With AM05+SOC, we obtain for TiHfS4 (space group P-6m2) a density of states within about 0.2 eV of the Fermi level of 0.402 states/eV per atom. Calculations on K3SeO4H (space group P-43m, #215) with r²SCAN+D4 (remark: without LO-TO splitting) yield a highest zone-center phonon frequency of 856 cm⁻¹.